With GGA-PBEsol, we obtain for Na4H4Cl5F3 (space group Cm) (remark: doubtful) a direction-averaged hole mass m_h (harmonic mean) of 2.097 m0.
Calculations on an atomically thin sheet of monoclinic rhodium bromide (space group C2/m, no. 12) (2L) with rVV10 (remark: doubtful) yield a direction-averaged hole mass m_h (harmonic mean) of 1.748 m0.
Calculations on monoclinic Cu1 S4 Sr1 Ta1 (space group P2₁/m, no. 11) with BLYP+U (remark: doubtful) yield a direction-averaged hole mass m_h (harmonic mean) of 2.404 m0.
With TASK, we obtain for monoclinic K1 O3 Zr1 (space group C2/m, no. 12) (remark: doubtful) a direction-averaged hole mass m_h (harmonic mean) of 3.192 m0.
With PBEsol+D3, we obtain for monoclinic F2 H3 K5 (space group C2/m, no. 12) (remark: doubtful) a direction-averaged hole mass m_h (harmonic mean) of 1.769 m0.
With GGA-PBEsol, we obtain for monoclinic Ac1 La1 S4 (space group Cm, no. 8) a direction-averaged hole mass m_h (harmonic mean) of 0.669 m0, a VRH shear modulus G of 24.27 GPa, a modulus of elasticity (Hill average) of 64.79 GPa, a polycrystalline Poisson's ratio ν (Hill average) of 0.335 and a polycrystalline P-wave velocity of 4.309 km/s.
Calculations on an atomically thin sheet of rhombohedral germanium(II) selenide (space group R3̄m, no. 166) (2L) with LDA (VWN) yield a direction-averaged hole mass m_h (harmonic mean) of 0.241 m0.
Calculations on monoclinic As2 K1 (space group C2/m, no. 12) with LDA (remark: doubtful: the gap is so narrow that the bands may be inverted) yield a direction-averaged hole mass m_h (harmonic mean) of 0.479 m0.
Calculations on monoclinic Au1 Br2 Cl2 Na5 (space group C2/m, no. 12) with r²SCAN yield a direction-averaged hole mass m_h (harmonic mean) of 1.282 m0 and a mixing enthalpy with respect to C2/m Na₅AuCl₄ and C2/m Na₅AuBr₄ of 3.820 meV/atom.
With HSE, we obtain for LaY3O6 (space group Cm) (remark: doubtful) a direction-averaged hole mass m_h (harmonic mean) of 1.127 m0.
Calculations on K2HgSeTe (space group P21/m) with GGA-PBEsol yield a direction-averaged hole mass m_h (harmonic mean) of 0.292 m0, a VRH shear modulus G of 5.28 GPa, a modulus of elasticity (Hill average) of 14.17 GPa, a polycrystalline Poisson's ratio ν (Hill average) of 0.341 and a polycrystalline P-wave velocity of 2.235 km/s.
Calculations on monoclinic Mg1 O5 Ti1 Zr1 (space group C2/m, no. 12) with r²SCAN (remark: doubtful) yield a direction-averaged hole mass m_h (harmonic mean) of 1.741 m0.
With r²SCAN, we obtain for monoclinic Ge3 Si2 Sn3 (space group Cm, no. 8) a direction-averaged hole mass m_h (harmonic mean) of 0.067 m0 and a mixing enthalpy with respect to I4̄2m Ge₃Si₅ and I4̄2m Ge₃Sn₅ of 40.36 meV/atom.
Calculations on Cs3RbAu2P2 (space group Pm) with r²SCAN yield a direction-averaged hole mass m_h (harmonic mean) of 1.018 m0.
With r²SCAN, we obtain for rhombohedral Au1 Bi1 Cs3 Rb2 Sb1 (space group R3m, no. 160) (remark: doubtful) a direction-averaged hole mass m_h (harmonic mean) of 1.027 m0.
Calculations on NaSO2Br (space group P21/m) with OFR2 yield a direction-averaged hole mass m_h (harmonic mean) of 0.931 m0.
Calculations on Cs2HfCl4Br2 (space group C2/m) with revTPSS (remark: doubtful) yield a direction-averaged hole mass m_h (harmonic mean) of 3.252 m0.
With GGA-PBEsol, we obtain for tetragonal Al1 Fe1 La2 O6 (space group I4/m, no. 87) (remark: not the ground state) a direction-averaged hole mass m_h (harmonic mean) of 1.514 m0 and a maximum site-projected spin moment of 3.872 μB.
With HSE12, we obtain for monoclinic Ga4 Mg1 Se6 Te2 Zn1 (space group C2, no. 5) a direction-averaged hole mass m_h (harmonic mean) of 0.393 m0.
With LDA, we obtain for an atomically thin sheet of monoclinic S4 Sb6 Se2 Te3 (space group Cm, no. 8) (1-layer slab) a direction-averaged hole mass m_h (harmonic mean) of 0.491 m0.
With TASK, we obtain for trigonal Cu2 Se2 Sr1 (space group P3̄m1, no. 164) a direction-averaged hole mass m_h (harmonic mean) of 0.413 m0.
With GGA-PBEsol, we obtain for tetragonal Cu1 O1 Se1 Y1 (space group P4/nmm, no. 129) a direction-averaged hole mass m_h (harmonic mean) of 0.526 m0, a VRH shear modulus G of 41.54 GPa, a modulus of elasticity (Hill average) of 108.5 GPa, a C11 of 191.5 GPa and a C12 of 56.99 GPa.
Calculations on an atomically thin sheet of monoclinic As1 P5 (space group Cm, no. 8) (1-layer slab) with r²SCAN+D3(BJ) yield a direction-averaged hole mass m_h (harmonic mean) of 0.263 m0.
With r²SCAN, we obtain for monoclinic strontium metavanadate (space group C2/m, no. 12) a direction-averaged hole mass m_h (harmonic mean) of 1.597 m0, a VRH shear modulus G of 47.54 GPa, a modulus of elasticity (Hill average) of 118.8 GPa, a polycrystalline transverse sound velocity of 3.428 km/s and a Debye temperature derived from elastic moduli of 481.6 K.
Calculations on RbKLiAs (space group P21/m) with WC (remark: doubtful) yield a direction-averaged hole mass m_h (harmonic mean) of 3.410 m0.
With BLYP+D3(BJ), we obtain for orthorhombic Au1 Mg1 Rb1 Te2 (space group Cmme, no. 67) (remark: doubtful) a direction-averaged hole mass m_h (harmonic mean) of 0.664 m0.
With rev-vdW-DF2, we obtain for rhombohedral platinum disulphide (space group R3̄m, no. 166) a direction-averaged hole mass m_h (harmonic mean) of 1.490 m0.
With HSE, we obtain for monoclinic Ca2 In1 La1 Se4 (space group P2/m, no. 10) a direction-averaged hole mass m_h (harmonic mean) of 0.475 m0.
With LDA, we obtain for monoclinic Cs1 O8 P2 Ta1 (space group C2/m, no. 12) (remark: doubtful) a direction-averaged hole mass m_h (harmonic mean) of 3.711 m0.
With GGA-PBEsol, we obtain for Mg6STe4Se (space group C2) (remark: doubtful) a direction-averaged hole mass m_h (harmonic mean) of 0.541 m0.
Calculations on rhombohedral Cs1 F12 K1 Os2 (space group R3̄m, no. 166) with r²SCAN (remark: doubtful) yield a direction-averaged hole mass m_h (harmonic mean) of 8.320 m0.
With r²SCAN, we obtain for monoclinic scandium orthoniobate (space group C2/m, no. 12) (remark: doubtful) a direction-averaged hole mass m_h (harmonic mean) of 5.664 m0.